PBEsol at r2SCAN's lattice predicts that Y on Hf's site next to interstitial H in HfO2 (Pca21) (charge -2, C1 symmetry) has a mean H–Hf distance over 2 neighbors of the defect H atom in a 96-site cell with one k-point of 2.031 Å.